Calculated properties

## wurtzite GaN (P63mc), -1.2% biaxial strain in the (11-20) plane
PBE0@PBE results
calculated band gap: 3.69 eV
measured: unstrained GaN (hexagonal, P63mc): band gap 3.4 eV

## Sc4InN5 (R-3m, no. 166), -0.8% biaxial strain in the (0001) plane
SevenNet-0 (machine-learned potential) results
mean atomic volume: 11.6 Å³ per atom